First-principles data

## clean m-HfO₂(001), etch step CF4(g) → CF3 (on 1 Hf and 1 O) + F (on 2 Hf) (CF4 breaking its C-F bond), 1.06 nm² cell
ωB97M-V//r2SCAN+rVV10 results
remark: not checked against measurements; the surface is metastable, as it has a lower form
activation energy Ea, referenced to the adsorbed state: 1.73 eV
transition-state energy relative to the separated reactants: 1.36 eV
reverse reaction barrier: 4.42 eV
effective barrier, defined as the largest rise from any state to a later state: 1.73 eV

## non-crystalline InGaZnO₄ formed by cooling at 270 kelvin per picosecond, Ga atom (neighbours O at 1.85, 1.91, 1.96 and 2.06 Å; H at 1.67 Å; nearest metal Zn at 3.05 Å; 1.67 Å from the defect) at interstitial H (charge -1; as H on metal; nearest metals Ga at 1.7 Å, In at 2.3 Å, Ga at 2.5 Å, Ga at 2.6 Å and Zn at 3.1 Å)
HSE06 on r2SCAN geometries results
remark: such values missed their lab check; a learned potential made the glass; usually not the lowest form at this charge; the sign means little, as η is near 1
⁷¹Ga QCC (C_Q): 11.6 MHz
asymmetry parameter η of the electric field gradient tensor: 0.92

## α-cristobalite SiO2(101) with 4.9 single silanols per nm², O atom (in C9H17HfN2O3; bonded to O and C; accepting an H bond from O) of the adsorbed product of the step O-Hf(C5H5)(NMe2)2* + O3 → O-Hf(NMe2)2(C5H5O3)* (earlier: HfCp(NMe2)3 binds at O-H and loses NMe2 as HNMe2), coverage 0.61 per nm²
r2SCAN+rVV10 results
remark: the product may have lower forms
interatomic distance between bonded O atoms: 1.44 Å
length of the O–C bond: 1.45 Å
H-to-acceptor distance in the hydrogen bond received from oxygen: 1.91 Å
height h above the top non-H atom of the adsorbate-free slab: 1.9 Å

## gas-phase reaction Zn(SiMe3)2 → Zn(SiMe3) + SiMe3
CCSD(T)//PBE0-D3(BJ) results
bond dissociation enthalpy at 298 K: 272.7 kJ/mol

## H substituting for S in free-standing monolayer 1T-SnS₂
r2SCAN+rVV10 results
remark: such values missed their lab check
E(0/+) - E_VBM: 1.47 eV
E_CBM - E(0/+): 0.48 eV
ε(+1/0) − E_vac: -5.64 eV
E(-/0) - E_VBM: 2.00 eV
E_CBM - E(-/0): -0.04 eV
ε(0/-1) − E_vac: -5.12 eV

## vacancy of S beside a vacancy of S in the same plane in free-standing monolayer MoSSe (Janus 2H)
dielectric-dependent range-separated hybrid r2SCAN results
remark: the same atoms are lower as another defect; such values missed their lab check
E(0/+) - E_VBM: 0.33 eV
E_CBM - E(0/+): 2.27 eV
ε(+1/0) − E_vac: -6.01 eV
E(-/0) - E_VBM: 1.87 eV
E_CBM - E(-/0): 0.72 eV
ε(0/-1) − E_vac: -4.46 eV

## N diffusion along the Σ5(310)[001] symmetric tilt GB in bcc Mo
RPBE results
remark: the same calculation in r2SCAN missed its lab check
Q = E_f + Em along [001] (E_f = 0 if no defect must form): 1.03 eV
Q = E_f + Em along [1-30] (E_f = 0 if no defect must form): 1.12 eV
change in diffusion activation energy from bulk to boundary (direction of lowest activation energy): 0.34 eV
activation energy in the easiest direction minus the bulk value, plus the segregation energy: -1.35 eV

## wurtzite Zn0.67Mg0.33O with Ce on 4.17% of the cation sites and compensating vacancies on 4.17% of the cation sites, stress-free, one quasi-random Zn28Mg16Ce2O48 cell, single domain
r2SCAN results
remark: the same calculation in r2SCAN+rVV10 missed its lab check
piezoelectric modulus d33: 20.3 pm/V
piezoelectric modulus d31: -8.2 pm/V
piezoelectric modulus d15: -8.7 pm/V
effective d33,f of a film clamped by its substrate, along c: 10.02 pm/V